With PBEsol, we obtain for TmAgSe₂ (thulium silver selenide) (P2₁2₁2₁) a density of states within about 0.4 eV of the Fermi energy of 1.811 states/eV per atom, a spin polarization ratio near the Fermi energy of -76.40 % and a max. atomic spin moment ms of 1.536 Bohr magnetons.
Calculations on Fe_Ti in 1T-TiSe₂ (1 out of 9) with N12 yield a density of states within about 0.4 eV of the Fermi energy of 0.441 states/eV per atom, a spin polarization ratio near the Fermi energy of -20.00 %, a total magnetic moment per cell of 1.136 Bohr magnetons and a max. atomic spin moment ms of 1.210 Bohr magnetons.
Calculations on ordered Y₃Ag₂Al₀.₅Ga₀.₅ (I4/mmm) with SCAN+rVV10 yield a density of states within about 0.4 eV of the Fermi energy of 0.584 states/eV per atom.
With BEEF-vdW, we obtain for In_Ta (q = 0) in intermetallic TaNi₆In (P4/mmm) (supercell size: 32 atoms) a density of states within about 0.4 eV of the Fermi energy of 0.747 states/eV per atom.
With LDA, we obtain for HfNi₂Si₂ (hafnium nickel silicide) (I4/mmm) a density of states within about 0.4 eV of the Fermi energy of 0.556 states/eV per atom.
Calculations on Pd6ZnIn5 (C2/m) with LDA yield a density of states within about 0.4 eV of the Fermi energy of 0.347 states/eV per atom.
Calculations on Br_S in WC-type HfS (P6̄m2) (1 out of 18) with HSE06 yield a density of states within about 0.4 eV of the Fermi energy of 0.215 states/eV per atom.
Calculations on V_S (q = 0) (next to 2 Nb and 1 Ta) in Ta₂NbMoS₈ (tantalum niobium molybdenum sulfide) (Pmm2) (supercell size: 24 atoms) with r2SCAN+D3(BJ) yield a density of states within about 0.4 eV of the Fermi energy of 0.387 states/eV per atom.